Calculated properties

DD-PBE0 on HSE06 geometries gives Be on Al's site next to Sc on Al's site in wurtzite AlN in P63mc (charge +1, spin 1, about C1 symmetry, nucleus: Al with 4 N at 1.85 to 1.94 Å, 3.81 Å from the atom with the most spin) a quadrupole coupling constant C_Q(²⁷Al) of 8.06 MHz and a ∫(ρ↑ − ρ↓) dV over the atom's Voronoi cell of -0.002 electrons.
HSE06 gives a defect pair of aluminum-site yttrium and aluminum-site yttrium in corundum (aluminium oxide) (charge -1, spin 1/2, about C1 symmetry, nucleus: Al with 6 O at 1.81 to 1.99 Å, 4.73 Å from the atom with the most spin) a quadrupole coupling constant C_Q(²⁷Al) of -5.03 MHz, an EFG asymmetry parameter η of 0.43, a ∫(ρ↑ − ρ↓) dV over the atom's Voronoi cell of 0.008 electrons, a local s-channel spin population (PAW-sphere projection) of 0.005 electrons, a N_p↑ − N_p↓ in the atom's PAW sphere of 0.003 electrons and a d-orbital spin population in the atom's PAW sphere of 0.001 electrons.